Crystal  Method  Remark  log10 of the desorption rate constant in s⁻¹ at 200 °C  log10 of the desorption rate constant in s⁻¹ at 300 °C  log10 of the desorption rate constant in s⁻¹ at 400 °C
SiHF3_ads on molybdenum (110)  detailed balance with unit sticking on rev-vdW-DF2  this method missed its lab check on binding energies; some starts fell apart, so it may be short-lived  13.3  13.5  13.6